Simulation summary

Compound, Space group, Case, Theory, Remark, Result
trigonal ordered In₀.₅Ga₀.₅N, No. 156, "B_{Ga} defect, site fraction 1/9", MACE-MPA-0 (machine-learned potential), -, substitution energy E_sub 1.46 eV
orthorhombic Ga₄NbHf, No. 47, "W_{Nb} defect, site fraction 1/6", DFT-PBE, -, unit-cell parameter a 2.913 Å; b-axis lattice constant 4.066 Å; cell parameter along the c axis 8.760 Å; mean dopant-site bond length (CN = 14) 2.954 Å; atomic volume change ΔΩ/Ω0 -0.366 %
InSb, P3m1, "neutral In vacancy, 36-atom cell", DFT-HSE06, "doubtful: the step to a band edge, which was taken from another method's bands, may not hold here", theoretical highest occupied to lowest unoccupied eigenvalue gap 0.000 eV
K2Ag2SiGeO6, C2, -, PBEsol+D3, -, cell volume per atom 14.1 Å3/atom
tetragonal Ni₂Pd₂Co(110), No. 107, 5.6 Å thick film, PET-OMat-S (machine-learned potential), -, surface energy σ 1.88 J/m²
HfCoNiSi2, C2/m, "neutral Hf vacancy, 30-atom cell", DFT-r2SCAN, -, mean radial shift ⟨Δr⟩ of the defect's first neighbours (negative if inward) -0.002 Å; maximum atomic displacement in the host lattice 0.079 Å
tetragonal ordered GaP₀.₈As₀.₂, No. 82, -, DFT-PBE, -, electron effective mass 0.08 m0
tetragonal NbTiN₂, No. 141, -, DFT (LDA), doubtful: it includes the strain energy of another functional's geometry, formation energy from the elements -1.80 eV/atom
trigonal Al₃Ga₃N₅P, No. 156, "neutral Nᵢ defect, 36-atom supercell", DFT-r2SCAN, -, density of states within about 0.4 eV of the Fermi energy 0.076 states/eV per atom
Al7InGa2P10, Pm, -, r²SCAN+D3(BJ)-ATM, doubtful: it includes the strain energy of another functional's geometry, formation energy from the elements -0.64 eV/atom
trigonal NbHfCN, No. 156, "neutral V_{N} defect, 36-atom supercell", DFT-PBE, -, mean radial shift ⟨Δr⟩ of the defect's first neighbours (negative if inward) 0.036 Å; maximum atomic displacement in the host lattice 0.102 Å
monoclinic ordered NiGe₀.₅Si₀.₅, No. 11, -, DFT-PBEsol, -, cell volume per atom 12.5 Å3/atom